Calculated properties

CsEuS2 in R-3m / r2SCAN+rVV10 / S 3p-band center vs. EF (occupied states): -1.50 eV
CHf2Tl MAX phase / r²SCAN / C 2p-band center vs. EF (occupied states): -3.71 eV
Bi5GaSr2 in I4mm / r2SCAN+rVV10 / Bi 6p-band center vs. EF (occupied states): -2.48 eV
Bi2Cs2LiTl in Ibam / r2SCAN+rVV10 / Bi 6s-band center vs. EF (occupied states): -10.27 eV / electron occupation of the 6p subshell per bismuth atom: 4.1 / Bi 6p-band center vs. EF (occupied states): -1.40 eV
BiC2Zr3 in P6_3/mmc / r²SCAN / Bi 6p-band center vs. EF (occupied states): -3.63 eV
La6As3TeSe2 in C2/m / r2SCAN+rVV10 / Se 4p-band center vs. EF (occupied states): -4.16 eV
P2STe3Y6 in C2/m / r2SCAN+rVV10 / Te 5p-band center vs. EF (occupied states): -3.99 eV / electron occupation of the 3p subshell per sulfur atom: 4.6 / S 3p-band center vs. EF (occupied states): -5.47 eV
CsSnI4 in Cmcm / r2SCAN+rVV10 / I 5p-band center vs. EF (occupied states): -2.10 eV
Rb3Ce3CrSe8 in R-3m / r2SCAN+rVV10 / Cr 3d-band center vs. EF (occupied states): -2.28 eV / electron occupation of the 4p subshell per selenium atom: 4.7 / Se 4p-band center vs. EF (occupied states): -2.29 eV
Ta4SiTe4 in Pbam / r2SCAN+rVV10 / Te 5p-band center vs. EF (occupied states): -2.86 eV
Ga2Ni5Te4 in P-3m1 / r2SCAN+rVV10 / Te 5s-band center vs. EF (occupied states): -11.98 eV / electron occupation of the 5p subshell per tellurium atom: 4.2 / Te 5p-band center vs. EF (occupied states): -4.04 eV
Ge5La8P in I-4 / r²SCAN / Ge 4p-band center vs. EF (occupied states): -1.62 eV / electron occupation of the 3p subshell per phosphorus atom: 3.8 / P 3p-band center vs. EF (occupied states): -2.83 eV
As3BiGa4 in Amm2 / r2SCAN+rVV10 / Bi 6p-band center vs. EF (occupied states): -3.02 eV / electron occupation of the 4s subshell per arsenic atom: 1.5 / As 4s-band center vs. EF (occupied states): -11.74 eV / electron occupation of the 4p subshell per arsenic atom: 3.6 / As 4p-band center vs. EF (occupied states): -3.83 eV
LaCrFeP2 in I-4m2 / r²SCAN / Fe 3d-band center vs. EF (occupied states): -2.54 eV / electron occupation of the 3p subshell per phosphorus atom: 3.7 / P 3p-band center vs. EF (occupied states): -4.25 eV
BBr3C2Gd4 in P2_1/m / r²SCAN / C 2p-band center vs. EF (occupied states): -2.39 eV / electron occupation of the 4p subshell per bromine atom: 5.3 / Br 4p-band center vs. EF (occupied states): -5.01 eV
In5Te3 in Cmcm / r2SCAN+rVV10 / Te 5p-band center vs. EF (occupied states): -2.67 eV
Y4GaCSb in Cmcm / r²SCAN / C 2p-band center vs. EF (occupied states): -2.49 eV / electron occupation of the 5s subshell per antimony atom: 1.5 / Sb 5s-band center vs. EF (occupied states): -9.91 eV / electron occupation of the 5p subshell per antimony atom: 3.9 / Sb 5p-band center vs. EF (occupied states): -3.14 eV
InIr3Te5 in P2/m / r²SCAN / Te 5s-band center vs. EF (occupied states): -12.59 eV / electron occupation of the 5p subshell per tellurium atom: 4.0 / Te 5p-band center vs. EF (occupied states): -4.53 eV
Cu2InTe3 in Imm2 / r2SCAN+rVV10 / Te 5s-band center vs. EF (occupied states): -11.36 eV / electron occupation of the 5p subshell per tellurium atom: 4.5 / Te 5p-band center vs. EF (occupied states): -2.90 eV
NaNiSe3U in Cmcm / r²SCAN / Se 4p-band center vs. EF (occupied states): -3.22 eV
As4GaLa2Pd3 in P-4m2 / r²SCAN / As 4p-band center vs. EF (occupied states): -3.97 eV
La4STe3 in R-3m / r2SCAN+rVV10 / Te 5p-band center vs. EF (occupied states): -3.95 eV / electron occupation of the 3p subshell per sulfur atom: 4.5 / S 3p-band center vs. EF (occupied states): -4.77 eV
Co2I8Pu in P-1 / r2SCAN+U+rVV10 / I 5p-band center vs. EF (occupied states): -1.93 eV
GaRh2Se4 in Fd-3m / r²SCAN / Se 4p-band center vs. EF (occupied states): -4.18 eV